First-principles data

Compound  Space group  Functional  Formation energy [eV per atom]
In₂Al₂As₃Bi  Amm2  DFT (LDA)  -0.21
Mg₂RbKAs₂  P4mm  PET-OMAD-S (machine-learned potential)  -0.67
GePb₅C₂  Pmm2  SCAN+rVV10  0.90
Ti3TaNb2W3Al3  Cmm2  DFT-HSE06  -0.26